Calculated properties

Q: What does PBEsol give for Ta4SSe7 in P3m1 (remark: doubtful: it includes the strain energy of another functional's geometry)?
A: The E_form is -0.86 eV per atom.

Q: What does PBE give for Mg5Hg3S4Se4 in R3m?
A: The E_form is -0.88 eV per atom.

Task: estimate the PBEsol result for tin carbide in P6_3mc.
Answer: E_form 0.75 eV per atom

Task: estimate the MACE-MPA-0 (machine-learned potential) result for NaAlOSe in Pmm2 (remark: doubtful: it includes the strain energy of another functional's geometry).
Answer: E_form -1.38 eV per atom